Computed values

Calculations on TaVMoP3 (P-6) with PET-OMAD-S (machine-learned potential) yield a Hill shear modulus of 121.4 GPa, a Young's modulus (Voigt–Reuss–Hill average) of 302.2 GPa, a c11 of 282.1 GPa, a c12 of 112.3 GPa, a c13 of 155.4 GPa and a c33 of 417.6 GPa. Calculations on B1 lead sulfide with PET-OMAD-S (machine-learned potential) yield a Hill shear modulus of 25.23 GPa, a Young's modulus (Voigt–Reuss–Hill average) of 65.37 GPa, a c11 of 136.2 GPa, a c12 of 11.69 GPa, a c44 of 12.34 GPa and a ν (Hill average) of 0.295. Experiment gives PbS (Fm-3m) a shear modulus of 32.6 GPa (galena), a Young's modulus of 70.2 GPa (rock salt, ultrasonic sound velocity), a C11 of 127 GPa (galena, single crystal, 298 K), a C12 of 29.8 GPa (300 K), a C44 of 25 GPa (single crystal) and a Poisson's ratio of 0.267 (treated as isotropic solid). With GGA-PBEsol, we obtain for InGa2AlP4 (I-42m) a Hill shear modulus of 44.83 GPa, a Young's modulus (Voigt–Reuss–Hill average) of 113.3 GPa, a c11 of 119.7 GPa, a c12 of 59.27 GPa and a c13 of 59.75 GPa. Calculations on RbO3Cl (R3m) with r²SCAN yield a Hill shear modulus of 12.30 GPa, a Young's modulus (Voigt–Reuss–Hill average) of 31.00 GPa, a c11 of 43.92 GPa, a c12 of 14.44 GPa and a c13 of 15.15 GPa.